First-principles data

At the LDA level, In10GaSn (C2) shows a density of states within about 0.4 eV of the Fermi level of 0.471 states/eV per atom.

According to MACE-MPA-0 (machine-learned potential), Al₃PAs₂ (No. 156) has a shear modulus (Hill average) of 37.22 GPa, a Young's modulus (Hill average) of 97.82 GPa, an elastic constant C11 of 145.9 GPa, an elastic constant C12 of 62.93 GPa, an elastic constant C13 of 53.89 GPa and an elastic constant C33 of 155.6 GPa.

At the PET-OMat-S (machine-learned potential) level, SnSi₂Ge₃ (No. 21) (under biaxial strain of +2% in the (001) plane) shows an energy relative to the unstrained cell of 6.124 meV/atom and a mean in-plane stress, positive in tension of 1.993 GPa.

At the r2SCAN level, BiRuO₃ (No. 161) (strained +6.75% in shear between [0001] and [1-100]) shows a density of states within about 0.2 eV of the Fermi level of 0.633 states/eV per atom, an energy relative to the unstrained cell of 14.71 meV/atom and a shear stress of 5.719 GPa.